crystal  space group  theory  result
Tl3Cr2PuSe6  C2/m  r²SCAN+rVV10  Pu 5f PDOS per atom integrated over occupied states 5.4; band center ε_5f − EF of occupied Pu states -0.80 eV; Se 4p PDOS per atom integrated over occupied states 4.5; band center ε_4p − EF of occupied Se states -3.11 eV
BBaIr2Zn2  No. 123  r2SCAN meta-GGA  B 2p PDOS per atom integrated over occupied states 2.7; band center ε_2p − EF of occupied B states -4.47 eV
AgCu3Hf2  No. 99  r2SCAN meta-GGA  Hf 5d PDOS per atom integrated over occupied states 3.3; band center ε_5d − EF of occupied Hf states -2.70 eV; Cu 3d PDOS per atom integrated over occupied states 9.7; band center ε_3d − EF of occupied Cu states -3.79 eV; Ag 4d PDOS per atom integrated over occupied states 9.7; band center ε_4d − EF of occupied Ag states -6.01 eV
BaFS2Y  No. 123  r²SCAN+rVV10  F 2p PDOS per atom integrated over occupied states 5.6; fluorine 2p band centre (filled states only, valence band top at zero) -5.36 eV
NiInGe  F-43m  r2SCAN meta-GGA  Ni 3d PDOS per atom integrated over occupied states 8.9; band center ε_3d − EF of occupied Ni states -2.02 eV; In 5s PDOS per atom integrated over occupied states 1.1; band center ε_5s − EF of occupied In states -6.00 eV; In 5p PDOS per atom integrated over occupied states 1.9; band center ε_5p − EF of occupied In states -4.32 eV
Hf2Se6Ta  No. 12  r²SCAN+rVV10  Hf 5d PDOS per atom integrated over occupied states 2.8; Ta 5d PDOS per atom integrated over occupied states 3.7; Se 4p PDOS per atom integrated over occupied states 4.4; band center ε_4p − EF of occupied Se states -3.49 eV
C12H10N4O2  No. 14  r²SCAN+rVV10  N 2p PDOS per atom integrated over occupied states 3.6; nitrogen 2p band centre (filled states only, valence band top at zero) -4.49 eV
Cu2DyO2Se2Tb  No. 99  r2SCAN meta-GGA  Tb 5d PDOS per atom integrated over occupied states 1.3; terbium 5d band centre (filled states only, valence band top at zero) -4.48 eV; Dy 5d PDOS per atom integrated over occupied states 1.3; dysprosium 5d band centre (filled states only, valence band top at zero) -4.49 eV; Cu 3d PDOS per atom integrated over occupied states 9.8; copper 3d band centre (filled states only, valence band top at zero) -2.11 eV
AlO6PdSr2  No. 166  r2SCAN meta-GGA  Pd 4d PDOS per atom integrated over occupied states 7.7; band center ε_4d − EF of occupied Pd states -4.61 eV; Al 3p PDOS per atom integrated over occupied states 0.6; band center ε_3p − EF of occupied Al states -4.08 eV; O 2p PDOS per atom integrated over occupied states 5.1; band center ε_2p − EF of occupied O states -2.50 eV
C20H19F  P-1  r²SCAN+rVV10  C 2p PDOS per atom integrated over occupied states 2.9; carbon 2p band centre (filled states only, valence band top at zero) -4.60 eV; H 1s PDOS per atom integrated over occupied states 0.7; hydrogen 1s band centre (filled states only, valence band top at zero) -5.24 eV; F 2p PDOS per atom integrated over occupied states 5.3; fluorine 2p band centre (filled states only, valence band top at zero) -6.07 eV
Cu3Ge4RuSr2  No. 115  r2SCAN meta-GGA  Ru 4d PDOS per atom integrated over occupied states 7.6; band center ε_4d − EF of occupied Ru states -2.31 eV; Cu 3d PDOS per atom integrated over occupied states 9.7; band center ε_3d − EF of occupied Cu states -3.48 eV; Ge 4s PDOS per atom integrated over occupied states 1.6; band center ε_4s − EF of occupied Ge states -8.71 eV
Cl8Cu2TcTl  No. 2  r²SCAN+U+rVV10  Tl 6s PDOS per atom integrated over occupied states 2.0; thallium 6s band centre (filled states only, valence band top at zero) -3.58 eV; Tl 6p PDOS per atom integrated over occupied states 0.7; Cu 3d PDOS per atom integrated over occupied states 9.6; copper 3d band centre (filled states only, valence band top at zero) -2.65 eV; Tc 4d PDOS per atom integrated over occupied states 5.1
wurtzite BeS  -  r2SCAN meta-GGA  S 3p PDOS per atom integrated over occupied states 4.5; sulfur 3p band centre (filled states only, valence band top at zero) -2.81 eV
AsBaCd2P  No. 156  r²SCAN+rVV10  Ba 5p PDOS per atom integrated over occupied states 6.0; barium 5p band centre (filled states only, valence band top at zero) -13.29 eV; Cd 4d PDOS per atom integrated over occupied states 10; cadmium 4d band centre (filled states only, valence band top at zero) -8.70 eV; As 4s PDOS per atom integrated over occupied states 1.8; arsenic 4s band centre (filled states only, valence band top at zero) -10.30 eV
Al2AuPd3  No. 11  r2SCAN meta-GGA  Pd 4d PDOS per atom integrated over occupied states 9.4; band center ε_4d − EF of occupied Pd states -3.43 eV; Au 5d PDOS per atom integrated over occupied states 9.6; band center ε_5d − EF of occupied Au states -5.23 eV; Al 3p PDOS per atom integrated over occupied states 2.1; band center ε_3p − EF of occupied Al states -4.07 eV
Co3Ga8Pd2  No. 65  r2SCAN meta-GGA  Ga 4p PDOS per atom integrated over occupied states 2.1; band center ε_4p − EF of occupied Ga states -3.94 eV
Cu2Ge3O8  No. 12  r²SCAN+U  Cu 3d PDOS per atom integrated over occupied states 9.2; copper 3d band centre (filled states only, valence band top at zero) -3.18 eV; Ge 4s PDOS per atom integrated over occupied states 0.6; germanium 4s band centre (filled states only, valence band top at zero) -7.84 eV; Ge 4p PDOS per atom integrated over occupied states 0.9; germanium 4p band centre (filled states only, valence band top at zero) -4.79 eV
Sr2Ag4Sn3Ge  P-4m2  r2SCAN meta-GGA  Ag 4d PDOS per atom integrated over occupied states 9.8; band center ε_4d − EF of occupied Ag states -5.12 eV; Sn 5s PDOS per atom integrated over occupied states 1.6; band center ε_5s − EF of occupied Sn states -7.32 eV; Sn 5p PDOS per atom integrated over occupied states 3.3; band center ε_5p − EF of occupied Sn states -2.31 eV
Bi2NiO8Sb  No. 65  r²SCAN+U  Sb 5s PDOS per atom integrated over occupied states 0.7; band center ε_5s − EF of occupied Sb states -9.44 eV; Sb 5p PDOS per atom integrated over occupied states 1.1; band center ε_5p − EF of occupied Sb states -6.09 eV; O 2p PDOS per atom integrated over occupied states 5.0; band center ε_2p − EF of occupied O states -3.98 eV
CaCu4Sb2  No. 166  r2SCAN meta-GGA  Cu 3d PDOS per atom integrated over occupied states 9.8; band center ε_3d − EF of occupied Cu states -3.22 eV; Sb 5s PDOS per atom integrated over occupied states 1.7; band center ε_5s − EF of occupied Sb states -10.12 eV; Sb 5p PDOS per atom integrated over occupied states 4.4; band center ε_5p − EF of occupied Sb states -3.50 eV
LaPd2Sb  No. 166  r2SCAN meta-GGA  La 5d PDOS per atom integrated over occupied states 2.0; band center ε_5d − EF of occupied La states -2.80 eV; La 4f PDOS per atom integrated over occupied states 0.2; band center ε_4f − EF of occupied La states -2.35 eV; Pd 4d PDOS per atom integrated over occupied states 9.4; band center ε_4d − EF of occupied Pd states -3.33 eV
AsBaO6Te  No. 149  r2SCAN meta-GGA  Te 5s PDOS per atom integrated over occupied states 1.3; band center ε_5s − EF of occupied Te states -10.32 eV; Te 5p PDOS per atom integrated over occupied states 1.5; band center ε_5p − EF of occupied Te states -7.38 eV; O 2p PDOS per atom integrated over occupied states 4.8; band center ε_2p − EF of occupied O states -4.80 eV
Ge2Nb3Ti3  No. 155  r2SCAN meta-GGA  Ti 3d PDOS per atom integrated over occupied states 2.9; band center ε_3d − EF of occupied Ti states -1.54 eV; Nb 4d PDOS per atom integrated over occupied states 4.4; band center ε_4d − EF of occupied Nb states -1.84 eV; Ge 4s PDOS per atom integrated over occupied states 1.3; band center ε_4s − EF of occupied Ge states -9.34 eV
Au2Sr  No. 74  r2SCAN meta-GGA  Au 5d PDOS per atom integrated over occupied states 9.8; band center ε_5d − EF of occupied Au states -4.45 eV
InMn2O6Pa  No. 146  r²SCAN+U  Mn 3d PDOS per atom integrated over occupied states 5.2; manganese 3d band centre (filled states only, valence band top at zero) -2.25 eV; In 5s PDOS per atom integrated over occupied states 0.6; indium 5s band centre (filled states only, valence band top at zero) -5.81 eV; In 5p PDOS per atom integrated over occupied states 0.7; indium 5p band centre (filled states only, valence band top at zero) -4.22 eV
CuNiZn2  No. 65  r2SCAN meta-GGA  Ni 3d PDOS per atom integrated over occupied states 9.1; band center ε_3d − EF of occupied Ni states -1.77 eV; Cu 3d PDOS per atom integrated over occupied states 9.8; band center ε_3d − EF of occupied Cu states -3.52 eV; Zn 3d PDOS per atom integrated over occupied states 10; band center ε_3d − EF of occupied Zn states -7.65 eV
GePb3Sn2Te6  No. 12  r²SCAN+rVV10  Pb 6s PDOS per atom integrated over occupied states 1.9; lead 6s band centre (filled states only, valence band top at zero) -8.11 eV; Pb 6p PDOS per atom integrated over occupied states 1.8; Sn 5s PDOS per atom integrated over occupied states 1.9; tin 5s band centre (filled states only, valence band top at zero) -6.21 eV; Sn 5p PDOS per atom integrated over occupied states 1.9
pyrite-type PtSb2  -  r2SCAN meta-GGA  Pt 5d PDOS per atom integrated over occupied states 8.9; band center ε_5d − EF of occupied Pt states -4.07 eV; Sb 5s PDOS per atom integrated over occupied states 1.7; band center ε_5s − EF of occupied Sb states -9.54 eV; Sb 5p PDOS per atom integrated over occupied states 3.3; band center ε_5p − EF of occupied Sb states -3.46 eV
Hf2Pd2GaBi  I-42d  r2SCAN meta-GGA  Hf 5d PDOS per atom integrated over occupied states 2.8; hafnium 5d band centre (filled states only, valence band top at zero) -2.41 eV; Pd 4d PDOS per atom integrated over occupied states 9.1; palladium 4d band centre (filled states only, valence band top at zero) -4.20 eV; Ga 4s PDOS per atom integrated over occupied states 1.2; gallium 4s band centre (filled states only, valence band top at zero) -6.41 eV
Ca2In3Ni  No. 25  r2SCAN meta-GGA  Ni 3d PDOS per atom integrated over occupied states 9.0; band center ε_3d − EF of occupied Ni states -1.14 eV; In 5s PDOS per atom integrated over occupied states 1.3; band center ε_5s − EF of occupied In states -5.61 eV; In 5p PDOS per atom integrated over occupied states 2.6; band center ε_5p − EF of occupied In states -2.18 eV
Ca3Co6Fe2O24Sr5  No. 1  r²SCAN+U  Co 3d PDOS per atom integrated over occupied states 6.8; band center ε_3d − EF of occupied Co states -5.01 eV; Fe 3d PDOS per atom integrated over occupied states 5.6; band center ε_3d − EF of occupied Fe states -5.87 eV; O 2p PDOS per atom integrated over occupied states 5.1; band center ε_2p − EF of occupied O states -2.62 eV
CoMg2Sn2  No. 15  r2SCAN meta-GGA  Co 3d PDOS per atom integrated over occupied states 8.1; band center ε_3d − EF of occupied Co states -1.78 eV; Sn 5s PDOS per atom integrated over occupied states 1.7; band center ε_5s − EF of occupied Sn states -7.45 eV; Sn 5p PDOS per atom integrated over occupied states 3.4; band center ε_5p − EF of occupied Sn states -2.60 eV